According to DD-r2SCAN, Ni_i in alpha-aluminum oxide (R-3c, #167) (in its lowest form at each charge) (remark: not checked against measurements) has a defect relaxation volume in charge state +1 at E_F = E_VBM of 10.1 Å³ and a defect relaxation volume in charge state +1 at E_F = E_CBM of 18.1 Å³. At the DD-r2SCAN level, Ge_N in β-silicon nitride (P6_3/m, #176) (in its lowest form at each charge) (remark: not checked against measurements) shows a defect relaxation volume in charge state +3 at E_F = E_VBM of 3.7 Å³, a defect relaxation volume in charge state +3 at E_F = E_CBM of 10.5 Å³, a biaxial strain coefficient of the formation energy ((001) plane, tensile strain positive) in charge state +3, Fermi energy at the valence-band maximum of -328 meV/%, a strain derivative of the defect formation energy for uniaxial stress along [100] (tensile strain positive), charge state +3, E_F at the VBM, minimum over defect orientations of -149 meV/% and a maximum strain derivative of the defect formation energy over orientations, uniaxial tension along [100], charge state +3, Fermi level at the VBM of -29 meV/%. According to DFT (r2SCAN), As_Ga in gallium nitride (in its lowest form at each charge) (remark: not checked against measurements) has a defect relaxation volume in charge state +2 at E_F = E_VBM of 1.0 Å³, a defect relaxation volume in charge state +2 at E_F = E_CBM of 12.4 Å³, a biaxial strain coefficient of the formation energy ((001) plane, tensile strain positive) in charge state +2, Fermi energy at the valence-band maximum of -78 meV/% and a strain coefficient of the formation energy for uniaxial stress along [100], tension positive, charge state q = +2, E_F = VBM of -26 meV/%. According to RPBE, Sb_Ti in titanium nitride (remark: not checked against measurements) has a trace of the relaxation volume tensor of 9.6 Å³, a rate of change of formation energy with (001) in-plane biaxial tensile strain of -242 meV/% and a strain derivative of the defect formation energy under uniaxial tension along [100] of -99 meV/%. At the DFT (r2SCAN) level, Mg on Al's site in L12 Al3Sc (Pm-3m) (remark: not checked against measurements) shows a trace of the relaxation volume tensor of 6.0 Å³, a (dE_f/dε_∥)_min over orientations, (001) biaxial strain, tension positive of -58 meV/%, an upper bound over defect orientations of the formation energy change per unit tensile biaxial strain in the (001) plane of -55 meV/%, a dE_f/dε for uniaxial stress ∥ [100] (ε > 0 in tension, min. over orientations) of -24 meV/% and a rate of change of the formation energy with uniaxial-stress tensile strain along [100], highest value over orientations of -21 meV/%. According to DFT (r2SCAN), Be_Ta in cubic tantalum (Im-3m, #229) (remark: the same calculation in PBEsol missed its lab check) has a trace of the relaxation volume tensor of -6.8 Å³, a rate of change of formation energy with (110) in-plane biaxial tensile strain of 82 meV/% and a strain derivative of the defect formation energy under uniaxial tension along [100] of 21 meV/%. According to DFT (r2SCAN), Fe_Ru in B2 ruthenium aluminide (remark: not checked against measurements) has a trace of the relaxation volume tensor of 0.4 Å³, a site-projected magnetic moment at the solute, μ_solute of 2.8 Bohr magnetons, a defect-induced magnetic moment change ΔM of 1.0 Bohr magnetons, a rate of change of formation energy with (001) in-plane biaxial tensile strain of -6 meV/% and a strain derivative of the defect formation energy under uniaxial tension along [100] of -2 meV/%. According to DFT (r2SCAN), V_Al in cubic zirconium trialuminide (Pm-3m, #221) has a ΔV_rel, 108-site supercell of -3.2 Å³. According to DFT (r2SCAN), Ti on Al's site in Al3Ti (I4/mmm) (site of multiplicity 2 and symmetry 4/mmm, D022 structure) has a ΔV_rel, 108-site supercell of 2.6 Å³, a QTAIM charge of the Ti antisite atom of 0.70 e and a magnetic moment of the antisite Ti atom of 0.56 Bohr magnetons. According to DFT (r2SCAN), F_i in monoclinic IGZO (P2/m, #10) (with its cations ordered, in its lowest form at each charge) (remark: not checked against measurements) has a defect relaxation volume in charge state -1 at E_F = E_VBM of 5.8 Å³, a defect relaxation volume in charge state -1 at E_F = E_CBM of 2.7 Å³, a biaxial strain coefficient of the formation energy ((001) plane, tensile strain positive) in charge state -1, Fermi energy at the valence-band maximum of -197 meV/% and a strain coefficient of the formation energy for uniaxial stress along [100], tension positive, charge state q = -1, E_F = VBM of -41 meV/%. At the DD-r2SCAN level, the (H_i–V_Ga) defect complex in CuAu-type InGaAs2 (an ordered alloy, in its lowest form at each charge) (remark: not checked against measurements) shows a defect relaxation volume in charge state -1 at E_F = E_VBM of -4.2 Å³, a defect relaxation volume in charge state -1 at E_F = E_CBM of -20.1 Å³, a biaxial strain coefficient of the formation energy ((001) plane, tensile strain positive) in charge state -1, Fermi energy at the valence-band maximum of 4 meV/%, a strain coefficient of the formation energy (tension positive) for uniaxial loading along [100] of the tetragonal cell with free lateral relaxation, most negative or least positive over orientations, charge -1, Fermi level at E_V of -6 meV/% and a formation energy change per unit tensile strain under uniaxial stress along [100] (tetragonal axes), highest value over orientations, q = -1, E_F at the valence band maximum of 10 meV/%. At the DD-r2SCAN level, the (V_O–V_Mg) defect complex in magnesium oxide (in its lowest form at each charge) (remark: not checked against measurements) shows a defect relaxation volume in charge state -1 at E_F = E_VBM of 3.3 Å³ and a defect relaxation volume in charge state -1 at E_F = E_CBM of -7.1 Å³.